Calculated properties

At the TM level, Bi(Sn) in Sr2SnO4 (distrontium stannate) (P4_2/ncm) (substitution level 1/4) (remark: doubtful) shows a net spin moment of the cell of 0.375 μB and a largest spin moment on one atom of 0.075 μB.
At the r²SCAN+rVV10 level, Pb(Tl) in Cs2TlVSe4 (I-42m) (substitution level 1/4) shows a net spin moment of the cell of 1 μB and a largest spin moment on one atom of 0.700 μB.
According to MS2, Pd(Al) in RuAl2 (I4/mmm) (x_Pd = 25%) (remark: doubtful) has a net spin moment of the cell of 0.000 μB and a largest spin moment on one atom of 0.000 μB.
At the r²SCAN+D3(BJ) level, V(Zn)^{0} in ZnAl2SeTe3 (P1) (supercell size: 35 atoms) (remark: doubtful: the run may have ended in a false, metastable or unconverged electronic or spin state) shows a net spin moment of the cell of 1.971 μB.